Calculated properties

## KCo2F6 (F-43m), transition: Curie
r2SCAN+U fit to orders results
mean-field T_C from exchange constants fitted to the energies of magnetic configurations: 430 K

## Ba₃Fe₂O₇ (Cmce)
r2SCAN+U fit to orders, mean field results
mean-field T_C from exchange constants fitted to the energies of magnetic configurations: 528 K

## FeVSb₂O₈ (Imm2), transition: Curie
r2SCAN+U fit to orders results
mean-field T_C from exchange constants fitted to the energies of magnetic configurations: 152 K
θ_CW (fit to energies of magnetic configurations): -212 K
magnon bandwidth W from a fit to the energies of magnetic configurations: 49 meV